Calculated properties

| Formula | Space group | Case | Functional | Result | experiment |
|---|---|---|---|---|---|
| CdAs2 | I4122 | - | DFT-HSE06 | lattice constant a 8.063 Å; lattice constant c 4.706 Å; density 5.694 g/cm³; mean distance to the nearest neighbour 2.532 Å; shortest distance from As to its first shell of neighbours 2.434 Å; longest distance from As to its first shell of neighbours 2.727 Å | a = 7.95, c = 4.67 Å (powder, X-ray diffraction), density = 5.86 g/cm³ (293 K) |
| trigonal MoSiGe | #153 | +1.5% biaxial strain in the (0001) plane | DFT-HSE06 | lattice constant a 4.744 Å; lattice constant c 6.594 Å; density 7.622 g/cm³; mean distance to the nearest neighbour 2.584 Å; shortest distance from Si to its first shell of neighbours 2.583 Å; longest distance from Si to its first shell of neighbours 2.751 Å | - |
| rhombohedral ordered K0.2Na0.8Cl | #166 | - | DFT-HSE06 | lattice constant a 4.084 Å; lattice constant c 50.41 Å; density 2.109 g/cm³; mean distance to the nearest neighbour 2.874 Å | - |
| trigonal Si2CGe | #156 | +2.4% biaxial strain in the (0001) plane | DFT-r2SCAN | lattice constant a 3.534 Å; lattice constant c 5.858 Å; density 3.690 g/cm³; mean distance to the nearest neighbour 2.058 Å; shortest distance from C to its first shell of neighbours 1.919 Å; longest distance from C to its first shell of neighbours 2.112 Å | - |
| monoclinic ZnMg3SeTe3 | #8 | -0.75% biaxial strain in the (100) plane | DFT-HSE06 | lattice constant a 14.77 Å; lattice constant b 4.389 Å; lattice constant c 7.607 Å; density 4.100 g/cm³; mean distance to the nearest neighbour 2.635 Å; shortest distance from Se to its first shell of neighbours 2.516 Å | - |
| monoclinic SnPd4 | #10 | - | DFT-r2SCAN | lattice constant a 3.979 Å; lattice constant b 3.898 Å; lattice constant c 5.950 Å; density 10.39 g/cm³; mean distance to the nearest neighbour 2.665 Å; mean distance from Sn to its 8 nearest neighbours 2.667 Å | - |
| monoclinic MoMgSe4 | #13 | - | DFT-r2SCAN | lattice constant a 5.883 Å; lattice constant b 7.654 Å; lattice constant c 6.293 Å; density 5.112 g/cm³; mean distance to the nearest neighbour 2.457 Å; β of the conventional cell 90.13 ° | - |
| Na2LiRhH6 | P-3m1 | +0.8% biaxial strain in the (0001) plane | DFT-HSE06 | lattice constant a 5.246 Å; lattice constant c 4.971 Å; density 2.268 g/cm³; mean distance to the nearest neighbour 1.837 Å; shortest distance from Na to its first shell of neighbours 2.381 Å; longest distance from Na to its first shell of neighbours 2.647 Å | - |